Computed values

AuSnBi (F4̄3m) | hybrid DFT (HSE06) (remark: doubtful) | DOS near EF (about ±0.2 eV): 0.338 states/eV per atom
PdAuIn2 (Fm-3m), (110) surface, 11.7 Å film | TM (remark: doubtful) | DOS near EF (about ±0.2 eV): 0.315 states/eV per atom
BaPt₂Sb₂ (C2/m) | vdW-DF2 | DOS near EF (about ±0.2 eV): 0.567 states/eV per atom
Pt₄Cu (I4/m), (110) facet, 12.9 Å thick film | DFT (r2SCAN) | DOS near EF (about ±0.2 eV): 1.236 states/eV per atom
TiCu₂Al₄ (R3m), (112̄0) facet, 7.0 Å thick film | DFT (r2SCAN) | DOS near EF (about ±0.2 eV): 0.512 states/eV per atom
CuGa₂Te₄, thin (101)-oriented layer, thickness ≈ 10 Å, indices referred to the ordered cell, S substituted for the outermost Te | AM05 | DOS near EF (about ±0.2 eV): 0.587 states/eV per atom
BaPdSbO6 (P312) | hybrid DFT (HSE06) | DOS near EF (about ±0.2 eV): 0.507 states/eV per atom
YPdGa (Pnma), (001) facet, 11.3 Å thick film | DFT (PBEsol) | DOS near EF (about ±0.2 eV): 0.668 states/eV per atom
NiAu₅In₄ (C2/m), (010) facet, 8.0 Å thick film | DFT (r2SCAN) | DOS near EF (about ±0.2 eV): 0.366 states/eV per atom
Mn4AlSnC2 (P-6m2), (11-20) surface, 7.3 Å film | DFT (LDA) (remark: not the ground state) | DOS near EF (about ±0.2 eV): 0.632 states/eV per atom | spin polarization near the Fermi level: -16.07 % | highest spin moment of any atom: 2.971 μB
MgY₃N, thin (101̄0)-oriented layer, ≈8-Å-thick layer, film plane {211} in the underlying cubic frame, outermost Y exchanged for Sc | DFT (r2SCAN) | DOS near EF (about ±0.2 eV): 0.859 states/eV per atom
YbNiGa (Pnma), (001) facet, 11.0 Å thick film | hybrid DFT (HSE06) | DOS near EF (about ±0.2 eV): 0.491 states/eV per atom